DFT results

NbW5Mo (space group Fmm2), biaxially strained by +2% in the (010) plane, cell otherwise fixed
functional: DFT (r2SCAN)
remark: doubtful
energy relative to the unstrained structure: 25.40 meV per atom

Co4Ni3Cu (space group P2/m), +1% uniaxial strain parallel to [010]
functional: EAM (force field)
energy relative to the unstrained structure: 0.656 meV per atom
axial stress under uniaxial loading (tensile positive): 1.843 GPa

Cr2Co3Ir3 (space group Fmmm), +1.5% uniaxial strain parallel to [100]
functional: SevenNet-l3i5 (machine-learned potential)
energy relative to the unstrained structure: 0.876 meV per atom
axial stress under uniaxial loading (tensile positive): 1.559 GPa

silver aluminum selenide (AgAlSe2) (space group P-4m2), under biaxial strain of +3% in the (001) plane
functional: PET-MAD-S 1.6 (machine-learned potential)
energy relative to the unstrained structure: 8.777 meV per atom
average in-plane stress (tensile positive): 1.866 GPa

Ba5SnS6 (space group C2/m), biaxially strained by +3% in the (100) plane, cell otherwise fixed
functional: DFT (r2SCAN)
remark: doubtful: two programs disagree under PBEsol
energy relative to the unstrained structure: 16.71 meV per atom

IrRuZnGa (space group F-43m), under biaxial strain of -1% in the (110) plane
functional: CHGNet 0.3.0 (machine-learned potential)
energy relative to the unstrained structure: 1.637 meV per atom
average in-plane stress (tensile positive): -1.927 GPa

SiGeO4 (space group I-4), +3.6% shear strain between [100] and [001]
functional: DFT-PBEsol
energy relative to the unstrained structure: 1.368 meV per atom
shear stress component: 0.785 GPa

C3H12AlN (space group R3m), under biaxial strain of +2.4% in the (11-20) plane
functional: PET-OMat-S+D3(BJ) (machine-learned potential)
energy relative to the unstrained structure: 0.456 meV per atom
average in-plane stress (tensile positive): 0.299 GPa

Ba2Cu4Sn3Bi (space group P-4m2), under biaxial strain of -2% in the (100) plane
functional: PET-MAD-S 1.6 (machine-learned potential)
energy relative to the unstrained structure: 6.344 meV per atom
average in-plane stress (tensile positive): -2.214 GPa

GaAl3N2P2 (space group P3m1), biaxially strained by +1.5% in the (11-20) plane, cell otherwise fixed
functional: DFT (r2SCAN)
energy relative to the unstrained structure: 6.037 meV per atom
average in-plane stress (tensile positive): 4.230 GPa

Cu6BiSbSe8 (space group Amm2), +2.4% biaxial strain in the (001) plane
functional: DFT (r2SCAN)
energy relative to the unstrained structure: 3.948 meV per atom
average in-plane stress (tensile positive): 1.138 GPa

ScCu7O12 (space group Im-3), under biaxial strain of -1.5% in the (110) plane
functional: SevenNet-l3i5 (machine-learned potential)
energy relative to the unstrained structure: 3.434 meV per atom
average in-plane stress (tensile positive): -3.876 GPa

AgGa2PSe2 (space group I-4m2), under biaxial strain of -0.5% in the (001) plane
functional: DFT (r2SCAN)
energy relative to the unstrained structure: 0.432 meV per atom
average in-plane stress (tensile positive): -0.472 GPa

Ga5Al2P4Sb3 (space group R3m), +1.2% biaxial strain in the (10-10) plane
functional: DFT (r2SCAN)
energy relative to the unstrained structure: 2.793 meV per atom
average in-plane stress (tensile positive): 1.659 GPa

TaPd (space group P4/nmm), under biaxial strain of -1.5% in the (001) plane
functional: PET-MAD-S 1.6 (machine-learned potential)
energy relative to the unstrained structure: 8.051 meV per atom
average in-plane stress (tensile positive): -5.282 GPa

Mn2Rh3Sb (space group P-3m1), under biaxial strain of +1.5% in the (0001) plane
functional: PET-OMat-S (machine-learned potential)
energy relative to the unstrained structure: 6.304 meV per atom
average in-plane stress (tensile positive): 4.356 GPa